DFT results

Formula	Symmetry	System	Functional	Remark	Result
C	Fd-3m, No. 227	nitrogen interstitial defect (N_i), neutral, 1 unpaired electron	r²SCAN + T-matrix and Boltzmann transport	this method missed its lab check; leaves out scattering by the defect's spin or reorientation	threshold defect concentration (lowering the lattice thermal conductivity at 300 K by 10%) 2.6e+18 cm⁻³; threshold defect concentration (lowering the lattice thermal conductivity at 300 K by 50%) 4e+19 cm⁻³
α-Ga2O3	R-3c, No. 167	vacancy on O's site, neutral, averaged over directions	r²SCAN + T-matrix and Boltzmann transport	this method missed its lab check; may not be converged in the phonon mesh; the change in the bonds probably reaches beyond the atoms calculated; a lower structure may have been missed; this charge state may not be the stable one	threshold defect concentration (lowering the lattice thermal conductivity at 300 K by 10%) 5.4e+19 cm⁻³
4H-SiC	P6_3mc, No. 186	gallium-on-carbon substitution (GaC), 4H polytype, hexagonal (h) C site, charge +1, 2 unpaired electrons, no free-carrier scattering, averaged over directions	r²SCAN + T-matrix and Boltzmann transport	this method missed its lab check on dopants that give free carriers; the defect's scattering is probably a little low; leaves out scattering by the defect's spin or reorientation	threshold defect concentration (lowering the lattice thermal conductivity at 300 K by 10%) 1.1e+18 cm⁻³; threshold defect concentration (lowering the lattice thermal conductivity at 300 K by 50%) 2.7e+19 cm⁻³
ZnInGaO4	R3m	Co on In's site, ordered model, neutral, averaged over directions	r²SCAN + T-matrix and Boltzmann transport	this method missed its lab check; the real, disordered material conducts heat much less well	threshold defect concentration (lowering the lattice thermal conductivity at 300 K by 10%) 1.6e+20 cm⁻³